Calculated properties

FeNiB2 (Amm2); WC; density of states within about 0.4 eV of the Fermi level 0.425 states/eV per atom; spin polarisation near the Fermi level -2.40 %; largest spin moment on one atom 1.110 μB